DFT-r2SCAN predicts that a Sb_{In} center in zinc-blende indium(III) phosphide (F-43m) (charge state +1, 1 unpaired electron) has a Sb off-site displacement Δr of 0.01 Å.
DFT-r2SCAN predicts that Sb on Ga's site in zinc-blende GaAs (F-43m) (charge +2) has a Sb off-site displacement Δr of 0.01 Å.